Computed values

HSE06 predicts that orthorhombic NaCsS [Pnma] has an energy of formation of -1.12 eV per atom.

r²SCAN predicts that Na4NiO4 [P42/nmc] has a largest atomic moment of 2.00 μB and a magnetisation of 0.33 T.